According to r2SCAN+rVV10, a neutral F vacancy (1-fold site) in PbF4 (I4/mmm) (25-atom cell) has a total spin moment ms of the cell of 1 Bohr magnetons and a largest local magnetic moment (spin contribution) of 0.266 Bohr magnetons.
According to DFT-LDA, a Sb-for-Si substitution in α-cristobalite silicon(IV) oxide (P4_12_12) (with 25% antimony) has a total spin moment ms of the cell of 1 Bohr magnetons and a largest local magnetic moment (spin contribution) of 0.182 Bohr magnetons.
According to vdW-DF-C09, a S-for-N substitution (site 5 of 8) in GeSi2N4 (Pm) (substitution level 1/16) has a total spin moment ms of the cell of 0.976 Bohr magnetons and a largest local magnetic moment (spin contribution) of 0.339 Bohr magnetons.
According to DFT-LDA, B substituting for Si in SnSiO4 (Pc) (1 in 4) has a total spin moment ms of the cell of 1 Bohr magnetons and a largest local magnetic moment (spin contribution) of 0.428 Bohr magnetons.